First-principles data

We ran r²SCAN on tetragonal ordered PtSe0.5S0.5 (space group P-4m2, tetragonal) and found that its rigidity modulus is 30 GPa and its elastic modulus (E) is 83 GPa.